First-principles data

* sodium magnesium tin selenide Na₂MgSnSe₄ in I4̄, No. 82, (1 0 0) face, 10.3 Å thick layer: GGA-PBEsol mean nearest-neighbour distance 2.627 Å, distance between the top and bottom atomic planes of the slab 9.973 Å, minimum nearest-neighbour distance 2.468 Å
* La3B4 in Immm, (100) surface, 4.8 Å film: HISS density of states N(E) averaged over approximately E_F ± 0.2 eV 0.385 states/eV per atom
* Cs2PoBr6 in Fm-3m, neutral Br vacancy, 36-atom cell: r²SCAN+rVV10 theoretical max. energy gap near E_F 1.249 eV, theoretical energy of the lowest unoccupied state relative to the highest occupied state 0.830 eV
* SnGe9Si2 in Cm, Bi substituting for Ge (site 4 of 9), 1 in 27: revTPSS (remark: doubtful: it includes the strain energy of another functional's geometry) ΔE_sub 1.28 eV